Crystal	Space group	Method	Bulk-to-surface increase in magnetic moment Δμ of the most strongly magnetic species [Bohr magnetons]
RbMnZnAs₂	Cccm	the study of a magnetic slab (r2SCAN)	0.00
TaMnCo₂Sb₂	I4̄2d	the study of a magnetic slab (r2SCAN)	0.06